First-principles data

aluminum (111) (clean starting surface, added fluorine coverage 4.8 nm⁻²), recoil ejection of AlF from the surface, kick along the outward normal to the group AlF as a whole, which has 3 Al-F bonds to the surface and whose Al lies 1.63 Å below the highest atom, 0.83 nm² cell at 0 K | r2SCAN meta-GGA | ⟨d(Al-F)⟩ to the surface before the kick 1.72 Å | d(Al-F) within the group, prior to the kick 1.63 Å | pre-recoil total Bader charge of the fragment 1.67 e | Bader partial charge on the recoil aluminum atom before it is kicked 2.51 e | avg. Bader charge (bonded F neighbors, pre-kick) -0.92 e